Computed values

ThCr2Si2-type SrCo2Si2 (space group I4/mmm), (100) surface, 3.9 Å film / r2SCAN / mean NN distance: 2.423 Å / z_max − z_min of the slab's atomic positions: 2.380 Å / min. internuclear distance: 2.266 Å